TiNiSnS3, As substituting for Sn in a sheet, 1 in 6 by HSE06 -> electronic DOS in a window of about ±0.4 eV centered on the Fermi energy 0.113 states/eV per atom
orthorhombic Pd2SbSr [Pnma] by r2SCAN+SOC -> electronic DOS in a window of about ±0.4 eV centered on the Fermi energy 0.304 states/eV per atom
trigonal Al6CoCu3 [P3m1], substitutional Zn impurity at the Al site (Zn_Al) (site 6 of 6), 1/18 substitution by r²SCAN -> electronic DOS in a window of about ±0.4 eV centered on the Fermi energy 0.195 states/eV per atom
trigonal HfN6NbZr4 [P3m1], substitutional C impurity at the N site (C_N) (site 5 of 6), 1/18 substitution by HSE06 -> electronic DOS in a window of about ±0.4 eV centered on the Fermi energy 0.264 states/eV per atom
trigonal Se4Ta2Te2W [P3m1], substitutional S impurity at the Te site (S_Te) (site 1 of 2), 1/8 substitution by r²SCAN (remark: doubtful: the cells may differ in a second way, such as a distortion that only some of them made, so their differences needn't come from the stated change) -> electronic DOS in a window of about ±0.4 eV centered on the Fermi energy 0.480 states/eV per atom
orthorhombic CuOY3 [Cmcm], neutral missing Cu atom (v_Cu), periodic cell with 30 atoms by HSE06 -> electronic DOS in a window of about ±0.4 eV centered on the Fermi energy 0.639 states/eV per atom
orthorhombic CrMo3W5 [Imm2] by r²SCAN -> electronic DOS in a window of about ±0.4 eV centered on the Fermi energy 0.520 states/eV per atom, ΔE_mix vs. I4/mmm Mo8Cr and I4/mmm W8Cr -3.236 meV per atom
trigonal Al3NbRu6Ti2 [P-3m1], substitutional Ta impurity at the Nb site (Ta_Nb), 1/4 substitution by PBEsol -> electronic DOS in a window of about ±0.4 eV centered on the Fermi energy 0.710 states/eV per atom
triclinic AgCu3Pb2Te6 [P1] by r²SCAN -> electronic DOS in a window of about ±0.4 eV centered on the Fermi energy 0.498 states/eV per atom, ΔE_mix vs. Imm2 Cu2PbTe3 and Imm2 Ag2PbTe3 0.943 meV per atom
orthorhombic IrSiTa [Pnma], substitutional Ag impurity at the Ir site (Ag_Ir), Ag doping level: 25% by LDA -> electronic DOS in a window of about ±0.4 eV centered on the Fermi energy 0.455 states/eV per atom
9R-barium ruthenate, substitutional As impurity at the O site (As_O) (site 1 of 2), 1/18 substitution by r²SCAN (remark: doubtful: this method may have relaxed the cell to another structure than the given one) -> electronic DOS in a window of about ±0.4 eV centered on the Fermi energy 0.580 states/eV per atom
AgCu7 [P2/m], Li substituting for Cu (site 5 of 5), 1 in 28 by r2SCAN+D3(BJ)-ATM -> electronic DOS in a window of about ±0.4 eV centered on the Fermi energy 0.279 states/eV per atom
trigonal NbS8Se2Sn4 [P-3m1], substitutional Bi impurity at the Se site (Bi_Se), 1/6 substitution by r2SCAN+D3(BJ) (remark: doubtful: the cells may differ in a second way, such as a distortion that only some of them made, so their differences needn't come from the stated change) -> electronic DOS in a window of about ±0.4 eV centered on the Fermi energy 0.167 states/eV per atom
monoclinic ReSe4Zr [C2/m] by r²SCAN -> electronic DOS in a window of about ±0.4 eV centered on the Fermi energy 0.450 states/eV per atom
orthorhombic HfNbO8Ti2 [Immm] by PBEsol -> electronic DOS in a window of about ±0.4 eV centered on the Fermi energy 0.462 states/eV per atom, spin polarization near the Fermi level 25.52 %, maximum atom-resolved spin moment 0.195 μ_B
Mn2Pd7Sn3 [I4/mmm] by PBEsol (remark: doubtful: it relaxed to a cell whose proportions differ from the given one's by over 8%) -> electronic DOS in a window of about ±0.4 eV centered on the Fermi energy 0.462 states/eV per atom, spin polarization near the Fermi level -13.55 %, maximum atom-resolved spin moment 3.935 μ_B